Computed values

PBE+D3(BJ) gives NbWS2Se2 [P3m1, #156] ((0001) in-plane biaxial strain of +3%, no out-of-plane cell relaxation) a density of states N(E) averaged over approximately EF ± 0.2 eV of 0.496 states/eV per atom, an energy relative to the unstrained structure of 24.14 meV per atom and an average in-plane normal stress (+ tensile, − compressive) of 6.480 GPa.
PBE+D3(BJ) predicts that AsP2 [P21/m, #11] has a min. NN distance for As of 2.370 Å.
vdW-DF-C09 gives D022 TaAl3 [I4/mmm] (-2% uniaxial strain along [001]) (remark: without LO-TO splitting) a highest-frequency Γ mode without LO–TO splitting of 364 cm-1.
DFT-PBE gives Al2AsSb [Cm, #8] (Cm ordered phase, 61% dissimilar pairs) a lattice parameter a of 21.93 Å, a unit-cell parameter b of 4.228 Å, a length of lattice vector c of 7.322 Å, a calculated density of 3.902 g/cc, an average nearest-neighbour interatomic distance of 2.541 Å and a β (conventional cell) of 109.5 °.
DFT-PBE predicts that CrCoF2Cl2 [Cmmm] has a volume of 15.7 Å³ per atom.
DFT-PBE gives disodium telluride [Fm-3m, #225] (+1.6% uniaxial deformation along [111]) a static k value of 8.1.
DFT-PBEsol gives MgCdTe2 [P-4m2, #115] ([001] axis strained by +2.4%, remaining dimensions unchanged) a lowest ω_opt(Γ) (< 0 if imaginary) of 45.54 cm-1.
DFT-PBE gives Ge3Si3N8 [P-6, #174] (-2% uniaxial deformation along [0001]) an energy relative to the unstrained structure of 6.616 meV per atom and a σ_uniaxial (tensile > 0) of -8.719 GPa.
DFT-HSE06 predicts that TiSi3O8 [P3m1, #156] has a calculated direct gap Eg,dir of 6.175 eV.
WC gives RuPdGe [P4/nmm] (remark: doubtful) a net spin moment of 0.00 μB per atom.
DFT-PBE gives a two-dimensional crystal of CuGaBr4 an E_vac − E_CBM of 4.75 eV.
r2SCAN+rVV10 predicts that TaSi5Ge6 [P-4m2, #115] has a density of states N(E) averaged over approximately EF ± 0.4 eV of 0.286 states/eV per atom.
DFT-PBEsol predicts that Fe3CoPt8 [P2/m] (remark: not the ground state) has a density of states N(E) averaged over approximately EF ± 0.4 eV of 0.937 states/eV per atom, a spin polarization P close to the Fermi level of -31.60 % and a highest spin magnetic moment among all atomic sites of 3.133 μ_B.
PET-OMAD-S (machine-learned potential) gives Zr2NiZnAl2 [C2/m, #12] (-1% (001) biaxial strain) an energy relative to the unstrained structure of 2.266 meV per atom and an average in-plane normal stress (+ tensile, − compressive) of -2.167 GPa.
DFT-PBE predicts that V2ZrTi2N5 [Cm] has a volume of 9.9 Å³ per atom.
DFT-PBE predicts that gadolinium indate [C2/m, #12] has a net spin moment of 1.40 μB per atom.
DFT-PBEsol predicts that a sheet of Ge4P2BrCl (+6% uniaxial strain in its plane, at right angles to a shortest lattice vector) has an energy relative to the unstrained structure of 7.646 meV per atom and a σ2D (uniaxial, tensile positive) of 2.065 N/m.
DFT-r2SCAN gives Cd2AsI [P-6m2, #187] (at p = 2 GPa) a calculated band gap of 0.00 eV.
DFT-PBE predicts that Y2InGaO6 [P-6m2, #187] has a lattice parameter a of 3.628 Å, a length of lattice vector c of 11.97 Å, a calculated density of 5.576 g/cc, an average nearest-neighbour interatomic distance of 2.084 Å, a minimum first-shell coordination distance d_min of O of 1.882 Å and a longest O–neighbour distance in the first coordination sphere of 2.321 Å.
SevenNet-0+D3(BJ) (machine-learned potential) predicts that hafnium zirconate [P-4m2, #115] (+0.5% (001) biaxial strain) has an energy relative to the unstrained structure of 0.930 meV per atom and an average in-plane normal stress (+ tensile, − compressive) of 2.642 GPa.
When GaP0.25As0.75 (alloy, F-43m) is measured, the electron mass is 0.15 m_e (5.7e+18 carriers per cm³, 300 K, n-type, reflectivity and Faraday rotation). PW91 predicts that Ga4PAs3 [Pc] has a conduction-band effective mass of 0.03 m_0.
PET-OMAD-S+D3(BJ) (machine-learned potential) gives Cd2Zr2P3Cl3 [C2/m, #12] (+2% uniaxial deformation along [001]) a volume of 21.1 Å³ per atom.
DFT-PBEsol gives CdSnPAs [R3m, #160] (-2.4% uniaxial deformation along [0001]) a ⟨ε⊥⟩ of 0.673 %.
DFT-PBEsol predicts that La2HgPbSi2 [Imm2, #44] has a lattice parameter a of 4.378 Å, a unit-cell parameter b of 4.566 Å, a length of lattice vector c of 15.15 Å, a calculated density of 8.133 g/cc, an average nearest-neighbour interatomic distance of 2.793 Å and a minimum first-shell coordination distance d_min of Si of 2.475 Å.
DFT-PBE gives Co2RhNiP2 [P-62m, #189] (at p = 15 GPa) (remark: doubtful) a density of states N(E) averaged over approximately EF ± 0.4 eV of 0.758 states/eV per atom.
DFT-PBEsol gives AgGa [R-3m, #166] (cell parameters taken from AgAl) an average nearest-neighbour interatomic distance of 2.768 Å and an average distance from the Ga site to its 12 nearest neighbors of 2.844 Å.
MACE-MPA-0 (machine-learned potential) gives B3Al2As5 [C2] a Debye temperature ΘD from the average sound velocity of 393.2 K.
LDA (VWN) gives Ta2NbMoP4 [P3m1] (+3% biaxial strain in the (0001) plane) a density of states N(E) averaged over approximately EF ± 0.2 eV of 0.292 states/eV per atom.
rSCAN gives a two-dimensional crystal of WMoSe4 (+2% in-plane biaxial strain) an E_vac − E_CBM of 4.24 eV.
PET-OMAD-S (machine-learned potential) predicts that HfZrN2 [P4/mmm] (remark: without LO-TO splitting) has a highest-frequency Γ mode without LO–TO splitting of 526 cm-1.
DFT (LDA) gives a two-dimensional crystal of Nb2MoWS8 (-1% in-plane biaxial strain) an ionization potential (IP) of 6.18 eV.
DFT-HSE06 gives Sr2MnVO6 [Pmm2, #25] (cell parameters taken from Ba2MnVO6) a calculated band gap of 0.00 eV.